Q: What does r2SCAN+rVV10 give for Ca5Sb2As (space group Pnma)?
A: The As 4p orbital occupancy per atom is 5.0 and the centroid of the occupied As 4p PDOS (E_VBM = 0) is -2.46 eV.

Task: estimate the r²SCAN result for SrAu2GaSn (space group I-4m2).
Answer: Drude plasma energy ħΩ_p 5.86 eV, Fermi-surface rms average of vF 8.84 ×10⁵ m/s, bulk resistivity × electron mean free path 13.1 ×10⁻¹⁶ Ω m², minimum unscreened plasma frequency 4.72 eV, largest principal plasma frequency 6.35 eV and ρ × λ (best axis) 10.9 ×10⁻¹⁶ Ω m²

Q: What does r²SCAN give for CuAmSe2 (space group P3m1)?
A: The average QTAIM atomic volume of Cu is 15.2 Å^3, the average QTAIM atomic volume of Am is 20.9 Å^3 and the average QTAIM atomic volume of Se is 29.9 Å^3.

Q: What does r2SCAN+rVV10 give for C4H7CdN3O6S (space group P-1)?
A: The dE_g/dP is -57.9 meV/GPa, the computed band-gap deformation potential dE_g/d ln V is 1.43 eV, the computed slope of the minimum direct gap vs. ln(V/V0) is 1.50 eV and the hydrostatic bulk modulus is 24.8 GPa.

Q: What does r²SCAN give for Y2InSn (space group P4/mmm)?
A: The average QTAIM atomic volume of Y is 18.7 Å^3, the average QTAIM atomic volume of In is 32.3 Å^3 and the average QTAIM atomic volume of Sn is 36.1 Å^3.

Task: estimate the r²SCAN result for SrAlSi (space group I41md).
Answer: average QTAIM atomic volume of Sr 19.5 Å^3, average QTAIM atomic volume of Al 16.4 Å^3 and average QTAIM atomic volume of Si 37.3 Å^3

Task: estimate the r²SCAN result for TiNi6In (space group P-6m2).
Answer: g(EF) 0.67 per eV per atom

Task: estimate the r2SCAN+rVV10 result for Ba3O2Br2 (space group C2/m).
Answer: electron m* (∥ b) 0.47 m0, me* at 17° from c 1.3 m0 and CB effective mass me* at 17° from the a* direction 2.6 m0

Task: estimate the r²SCAN result for Lu2Ni2Al (space group Immm).
Answer: nearest-neighbour spacing d(Ni–Ni) 2.45 Å, Ni–Al nearest-neighbor distance 2.49 Å and Lu–Ni nearest-neighbor distance 2.79 Å

Q: What does r2SCAN+U give for BiCrTeO6 (space group P-31c)?
A: The Curie-Weiss temperature θCW is -33 K.

Q: What does r2SCAN+rVV10 give for PtH2Br4 (space group P-1)?
A: The average QTAIM atomic volume of Pt is 22.9 Å^3, the average QTAIM atomic volume of H is 3.9 Å^3 and the average QTAIM atomic volume of Br is 32.8 Å^3.

Task: estimate the r2SCAN+SOC result for Rb2Mg(TeO3)2 (space group R-3m).
Answer: SOC-induced valence-band spin splitting 0.00 meV, valence-band linear Rashba/Dresselhaus spin-splitting coefficient 0.00 eV Å, conduction-band spin splitting Δc 0.00 meV and conduction-band spin-splitting coefficient α 0.00 eV Å

Q: What does r²SCAN give for InGa2Sn3 (space group Pn-3m)?
A: The ε1 at 633 nm is -25 and the imaginary dielectric function ε2(633 nm) is 20.

Task: estimate the r²SCAN result for Y2CS (space group R3m).
Answer: E_form -1.45 eV per atom

Task: estimate the r²SCAN result for Sr2CaZn3Sn4 (space group P-4m2).
Answer: Zn–Sn nearest-neighbor distance 2.62 Å, Ca–Sn nearest-neighbor distance 2.99 Å and Sr–Zn nearest-neighbor distance 3.56 Å

Task: estimate the r2SCAN+rVV10 shifted to the HSE06 gap result for Tl2Ag2USe4 (space group C2/m).
Answer: refractive index n (λ → ∞) 2.92, optical permittivity ε_opt 8.51, real part of the complex refractive index at 589 nm 3.33, Δn (long-wavelength limit) 0.136, birefringence at 589 nm 0.345 and threshold energy for direct absorption of 1 per micrometer 1.69 eV

Q: What does HSE give for Cs(NH3)OH (space group P21/c)?
A: The computed minimum vertical gap between the valence and conduction bands is 5.89 eV and the computed SOC-corrected band gap is 5.86 eV.

Q: What does r2SCAN+rVV10 give for Rb2Cu2CdCl6 (space group C2/m)?
A: The E_form is -1.45 eV per atom.

Q: What does r²SCAN give for Nd3Os4Ge13 (space group Pm-3n)?
A: The mean net atomic charge of Nd from Bader analysis is 1.61 e, the mean net atomic charge of Os from Bader analysis is -0.94 e and the mean net atomic charge of Ge from Bader analysis is -0.08 e.

Task: estimate the r²SCAN result for Ho3In5 (space group Cmcm).
Answer: hyperbolic bandwidth 0.00 eV and mean imaginary dielectric constant ε₂ due to interband transitions at wavelengths of 800 to 2500 nm 40

Q: What does r²SCAN give for AgPt2Te3 (space group P-3m1)?
A: The absorptive part of the interband relative permittivity at 0.5 eV is 22, the absorptive part of the interband relative permittivity at 0.75 eV is 24, the absorptive part of the interband relative permittivity at 1 eV is 24, the absorptive part of the interband relative permittivity at 1.25 eV is 20, the absorptive part of the interband relative permittivity at 1.5 eV is 20 and the absorptive part of the interband relative permittivity at 2 eV is 27.

Q: What does r2SCAN+rVV10 give for C13H22SSi2 (space group P-1)?
A: The principal component of the electric field gradient at the sulfur site is -22.7 ×10²¹ V/m², the (Vxx − Vyy)/Vzz at the S site is 0.79, the absolute value of the nuclear quadrupole coupling constant of sulfur is 38.0 MHz and the S NQR frequency ν_NQR (highest line) is 20.9 MHz.

Task: estimate the r2SCAN+U+rVV10 result for SrAgMnCl6 (space group P-31c).
Answer: Mn–Cl nearest-neighbor distance 2.46 Å, Ag–Cl nearest-neighbor distance 2.66 Å and Sr–Cl nearest-neighbor distance 2.88 Å

Q: What does r²SCAN give for Cr2Pd9Pt (space group P4/mmm)?
A: The mean net atomic charge of Cr from Bader analysis is 1.04 e, the mean net atomic charge of Pd from Bader analysis is -0.20 e and the mean net atomic charge of Pt from Bader analysis is -0.25 e.

Task: estimate the r²SCAN result for Sr2RhAg3Sn4 (space group P-4m2).
Answer: Sn 5p orbital occupancy per atom 3.2 and occupied Sn 5p band centre relative to EF -2.67 eV

Task: estimate the HSE result for C20H17N3 (space group P21).
Answer: computed Eg 2.27 eV

Q: What does r²SCAN give for Ti2FePdBi2 (space group I-42d)?
A: The dE_g/dP is 20.3 meV/GPa, the computed band-gap deformation potential dE_g/d ln V is -1.86 eV, the computed slope of the minimum direct gap vs. ln(V/V0) is -2.92 eV, the volume dependence of the magnetic moment, ∂ln m/∂ln V is 3.91 and the hydrostatic bulk modulus is 91.7 GPa.

Q: What does r²SCAN give for Zr2TiIr2 (space group Immm)?
A: The mean imaginary dielectric constant ε₂ due to interband transitions at wavelengths of 800 to 2500 nm is 40.

Q: What does r²SCAN give for RhTi2Te4 (space group C2/m)?
A: The Rh–Te nearest-neighbor distance is 2.71 Å and the Ti–Te nearest-neighbor distance is 2.73 Å.

Q: What does r²SCAN give for RbAuF6 (space group R-3)?
A: The computed minimum vertical gap between the valence and conduction bands is 2.87 eV and the computed SOC-corrected band gap is 2.82 eV.

Task: estimate the r²SCAN result for La3Y2TaN6 (space group C2/m).
Answer: principal component of the electric field gradient at the yttrium site 4.01 ×10²¹ V/m², (Vxx − Vyy)/Vzz at the Y site 0.22, principal component of the electric field gradient at the tantalum site 6.81 ×10²¹ V/m², (Vxx − Vyy)/Vzz at the Ta site 0.50, absolute value of the nuclear quadrupole coupling constant of tantalum 522 MHz and Ta NQR frequency ν_NQR (highest line) 109 MHz

Q: What does r²SCAN give for Ba6IrAgAu2 (space group R3)?
A: The elastic stiffness constant C15 is 1.7 GPa.